Simulation summary

chalcopyrite AgGaSe$_{2}$ [I$\bar{4}$2d, No. 122]; an independent-particle absorption spectrum (r²SCAN, shifted to HSE06's gap); theoretical maximum solar cell efficiency for a film 50 nm thick: 11.6 %; calculated energy of the absorption threshold above the fundamental gap: 0.14 eV
CuPt-ordered GaAlAs2 [R3m]; an independent-particle absorption spectrum (r²SCAN, shifted to HSE06's gap); theoretical maximum solar cell efficiency for a film 50 nm thick: 9.0 %; calculated energy of the absorption threshold above the fundamental gap: 0.06 eV
chalcopyrite AlCuSe$_{2}$; an independent-particle absorption spectrum (r²SCAN, shifted to HSE06's gap); theoretical maximum solar cell efficiency for a film 50 nm thick: 4.1 %; calculated energy of the absorption threshold above the fundamental gap: 0.15 eV